Computed values

interstitial N at the coincidence interface of C54 TiSi2(001) with N-terminated wurtzite AlN(000-1), most stable site, solute coverage 1 atom/0.79 nm², coincidence of 4:9 surface cells, twist angle 0.1°, in-plane strain in AlN of 2.5% and 1.9%, axes ordered a < b < c; r2SCAN meta-GGA (remark: an idealized interface, with no sites tried inside the AlN); nearest Si neighbour distance from the N solute 1.77 Å; nearest Ti neighbour distance from the N solute 2.10 Å; atoms-in-molecules (AIM) charge of the N solute atom -2.14 e; Voronoi volume of the N solute 10.2 Å3